Calculated properties

Mn₃Ir in No. 194, (0001) face, 7.9 Å film
functional: PBE
remark: doubtful
density of states within about 0.2 eV of the Fermi energy: 1.127 states/eV per atom

LaAl₂Ge₂ in No. 164, neutral Geᵢ, under -1.5% of biaxial strain in the (0001) plane, 45-atom cell, from the pure elements
functional: PBEsol
remark: doubtful
defect formation energy: 1.29 eV

InGaAlAs₃ in No. 8
functional: LDA
calculated maximum gap around the Fermi energy: 0.541 eV
calculated occupied-unoccupied gap: 0.541 eV

dhcp Au, (0001) face, 4.8 Å film
functional: RPBE
work function: 5.21 eV
expt.: Au (Fm-3m): work function = 5.1 eV (approximate value)

NiNbO₄ in No. 13, (001) face, 7.5 Å film
functional: optB88-vdW
electron affinity: 6.77 eV

TaRe in No. 65, (100) face, 11.0 Å film
functional: PBE
remark: doubtful: it includes the strain energy of another functional's geometry
surface energy per unit area: 3.44 J/m²

SnGeSe₂ in No. 26
functional: rev-vdW-DF2
reciprocal of the direction-averaged inverse hole effective mass: 0.389 m_0

SiSn in No. 187, (0001) face, 21.1 Å film, hydrogen-capped
functional: RPBE
valence band maximum below the vacuum level: 4.21 eV